r²SCAN+rVV10 run on clean molybdenum (110) surface, reaction MoCl5 → MoCl4* + Cl* at a full inhibitor layer of diethyl disulfide (bound by Et2S2 → 2 C2H5S*; 2.6 per nm²), less one molecule per cell,, lateral cell area: 1.54 nm² (remark: an unconfirmed saddle; the inhibitors move aside, over an unknown barrier) finished: shorter reacting Mo–Cl bond distance at the saddle point = 3.19 Å, d_long(Mo-Cl) of the reacting pairs at the TS = 3.39 Å, distance between the two reacting molybdenum atoms at the transition state = 3.09 Å
r²SCAN+rVV10 run on clean tungsten (110) surface, reaction MoCl5 → MoCl4* + Cl* at a full inhibitor layer of N,N-dimethylaniline (bound by PhNMe2 → C8H10N* + ½ H2; 2.0 per nm²), less one molecule per cell,, lateral cell area: 1.48 nm² finished: reacting Mo···Cl separation at the transition state = 3.18 Å, reacting Mo···W separation at the transition state = 3.11 Å, reacting Cl···W separation at the transition state = 3.31 Å
r²SCAN+rVV10 run on bare Pt(111), reaction MoCl5 → MoCl4* + Cl* at a full inhibitor layer of aniline (bound by aniline → aniline*; 1.8 per nm²), less one molecule per cell,, 1.67 nm² cell finished: reacting Mo···Cl separation at the transition state = 3.18 Å, reacting Mo···Pt separation at the transition state = 2.48 Å, reacting Cl···Pt separation at the transition state = 3.54 Å